Simulation summary

PBEsol+DMFT run on Co2LiSi (Fm-3m) finished: largest lasting moment of a d shell in the paramagnet = 0.111 μB, largest instantaneous moment of a d shell = 1.333 μB, mass enhancement of the quasiparticles = 1.380
PBEsol+DMFT run on Cr1 N2 Ti1 (#6), cell parameters taken from CrWN2 finished: largest lasting moment of a d shell in the paramagnet = 2.145 μB, largest instantaneous moment of a d shell = 2.606 μB
PBEsol+DMFT run on Se3 Te5 V1 W3 (#156) finished: largest lasting moment of a d shell in the paramagnet = 0.738 μB, largest instantaneous moment of a d shell = 1.969 μB, mass enhancement of the quasiparticles = 1.708
PBEsol+DMFT run on Co5 Rh3 (#25) finished: largest lasting moment of a d shell in the paramagnet = 0.933 μB, largest instantaneous moment of a d shell = 1.686 μB, mass enhancement of the quasiparticles = 2.035
PBEsol+DMFT run on Pt1 Sb1 Ta5 V1 (#25) finished: largest lasting moment of a d shell in the paramagnet = 0.855 μB, largest instantaneous moment of a d shell = 2.028 μB, mass enhancement of the quasiparticles = 1.289
PBEsol+DMFT run on CrPt5 (P4/mmm), -1% biaxial strain in the (001) plane finished: largest lasting moment of a d shell in the paramagnet = 0.973 μB, largest instantaneous moment of a d shell = 2.303 μB, mass enhancement of the quasiparticles = 1.323
PBEsol+DMFT run on Al6 Co1 Rh1 (#160) finished: largest lasting moment of a d shell in the paramagnet = 0.760 μB, largest instantaneous moment of a d shell = 1.592 μB, mass enhancement of the quasiparticles = 1.682
PBEsol+DMFT run on Co1 Te1 (#129) finished: largest lasting moment of a d shell in the paramagnet = 0.350 μB, largest instantaneous moment of a d shell = 1.496 μB, mass enhancement of the quasiparticles = 1.525
PBEsol+DMFT run on In1 Ti1 Zn1 (#194) finished: largest lasting moment of a d shell in the paramagnet = 0.274 μB, largest instantaneous moment of a d shell = 1.750 μB, mass enhancement of the quasiparticles = 1.284
PBEsol+DMFT run on Co10 Mn8 Ni1 Pd1 (#139) finished: largest lasting moment of a d shell in the paramagnet = 3.101 μB, largest instantaneous moment of a d shell = 3.367 μB
PBEsol+DMFT run on LuNbSe4 (C2/c) finished: largest lasting moment of a d shell in the paramagnet = 0.082 μB, largest instantaneous moment of a d shell = 1.663 μB
PBEsol+DMFT run on Co4 P1 Si3 Y2 (#99), uniaxial strain ∥ [110]: -2% finished: largest lasting moment of a d shell in the paramagnet = 0.266 μB, largest instantaneous moment of a d shell = 1.380 μB, mass enhancement of the quasiparticles = 1.380